DFT results

We ran r2SCAN on Sc4GaTe3 in No. 13 and found that its B0 is 64 GPa.
We ran r²SCAN+rVV10 on LiBiSe2 in No. 227 and found that its B0 is 42 GPa.
When TiO(NO3)2 in No. 15 is calculated with r²SCAN+U+rVV10, the B0 is 11 GPa.
We ran r2SCAN on In8Ga3N11 in No. 4 and found that its B0 is 153 GPa.
We ran r²SCAN+rVV10 on Sr2SF2 in No. 164 and found that its B0 is 64 GPa.
When Ti2NbRh2Au2 in No. 139 is calculated with r2SCAN, the B0 is 181 GPa.
We ran r2SCAN on double perovskite Ba2YBiO6 in No. 225 and found that its B0 is 128 GPa.
When Na4AgAsSe in No. 74 is calculated with r2SCAN, the B0 is 30 GPa.